DFT results

CH3C(CH2)CH3 adsorbed on Ir(111) / rev-vdW-DF2 / d(C_ads–Ir_surf), shortest: 2.14 Å / longest C-C bond length in the adsorbate: 1.53 Å
CCHCHCHC adsorbed on IrAl(110) exposing both Al and Ir atoms / rev-vdW-DF2 / d(C_ads–Ir_surf), shortest: 2.02 Å / d(C_ads–Al_surf), shortest: 2.27 Å / longest C-C bond length in the adsorbate: 1.41 Å / longest carbon-hydrogen bond length in the adsorbate: 1.10 Å